Calculated properties

At the DFT-r2SCAN level, Co<sub>2</sub>Pt<sub>3</sub> [I4/mmm] shows a density of 16.98 g/cm³, an energy above competing phases of 3 meV/atom, a cohesive energy of 5.44 eV/atom and a states at Fermi level of 0.68 per eV per atom.
According to r2SCAN+rVV10, Ca<sub>4</sub>SmO(BO<sub>3</sub>)<sub>3</sub> [Cm] has a density of 3.73 g/cm³ and an energy above competing phases of 3 meV/atom.
At the r2SCAN+U level, Y<sub>2</sub>CrO<sub>6</sub> [I-42m] shows a volume of 13.5 Å³/atom.
According to r2SCAN+rVV10, Hf<sub>3</sub>ZnO [Cmcm] has a shear modulus of 92 GPa and a Young's modulus of 232 GPa.
According to r2SCAN+DMFT at 600 K with a fixed double counting, paramagnetic, with an assumed rate for phonons, CrMnSi<sub>2</sub> [P2<sub>1</sub>] has a resistivity at 600 K by DMFT of 124 μΩ cm.
According to r2SCAN+rVV10, the (0001) facet of Y<sub>4</sub>TeS<sub>2</sub> [R-3m] has a work function of 3.53 eV.
At the r2SCAN+DMFT at 600 K with a fixed double counting, paramagnetic, with an assumed rate for phonons level, HfCoGa [P-62m] (remark: with mostly assumed scattering) shows a resistivity at 600 K by DMFT of 83 μΩ cm and a Seebeck coefficient at 600 K by DMFT of -12.2 μV/K.
According to r2SCAN+rVV10, CsZnP [P6<sub>3</sub>/mmc] has a density of 4.57 g/cm³, an energy above competing phases of -78 meV/atom and a cohesive energy of 2.55 eV/atom.